Computed values

Calculations on Mg2NiRhGe2 (space group Ibam) with r2SCAN meta-GGA yield an interband ε2 (0.5 eV) of 64, an interband ε2 (0.75 eV) of 34, an interband ε2 (1 eV) of 25, an interband ε2 (1.25 eV) of 17, an interband ε2 (1.5 eV) of 14 and an interband ε2 (2 eV) of 13.